{"formula": "*SiF(CH3)3 → *Si(CH3)3 + *F over Mo(110)", "xc": "harmonic transition-state theory on RPBE//rev-vdW-DF2", "remark": "the reactant is unbound in this method, so this means little", "log10(kf/s⁻¹) at 200 °C": -0.5, "log10(kf/s⁻¹) at 300 °C": 1.5, "log10(kf/s⁻¹) at 400 °C": 2.9}
{"formula": "reaction Rh(acac)(CO)2* → Rh(CH3C(O)CHC(CH2)O)(CO)2* + H* on Rh(111) precovered with 10.2 H per nm²", "case": "1.57 nm² cell, acac: acetylacetonate", "xc": "harmonic transition-state theory on optB88-vdW//rev-vdW-DF2", "remark": "the same calculation in rev-vdW-DF2 missed its lab check on clean surfaces' barriers; may be too fast, as any rise to the separated fragments isn't counted", "log10(kf/s⁻¹) at 200 °C": 7.9, "log10(kf/s⁻¹) at 300 °C": 8.7, "log10(kf/s⁻¹) at 400 °C": 9.2, "log10(sr) at 300 °C, with sr the reactive sticking coefficient without blocking by the layer": 0.0}
{"formula": "*CH3OH → *CH2OH + *H over Ru(10-15)", "xc": "harmonic transition-state theory on RPBE//rev-vdW-DF2", "log10(kf/s⁻¹) at 200 °C": 6.7, "log10(kf/s⁻¹) at 300 °C": 7.5, "log10(kf/s⁻¹) at 400 °C": 8.2, "log₁₀(k_−1/s⁻¹), reverse step, per site with θ = 1 for each reacting adsorbate, T = 300 °C": 4.9, "base-10 logarithm of the reactive sticking coefficient at 300 °C": -5.4}
{"formula": "splitting of adsorbed O2 into 2 oxygen adatoms on the (111) surface of iridium precovered with 1.9 ethylcyclopentadienyl ligands per square nanometer", "case": "slab area 1.61 × 10⁻¹⁴ cm² per cell", "xc": "harmonic transition-state theory on r²SCAN+rVV10//rev-vdW-DF2", "remark": "the same calculation in rev-vdW-DF2 missed its lab check on clean surfaces' barriers", "log10(kf/s⁻¹) at 200 °C": 11.0, "log10(kf/s⁻¹) at 300 °C": 11.4, "log10(kf/s⁻¹) at 400 °C": 11.6, "log₁₀(k_−1/s⁻¹), reverse step, per site with θ = 1 for each reacting adsorbate, T = 300 °C": -10.7}